Simulation summary

Compound	Symmetry	Theory	Real permittivity ε′ at 633 nm	ε″(633 nm)
ZrHf₅N₆	C2/m	r²SCAN	-17	1.8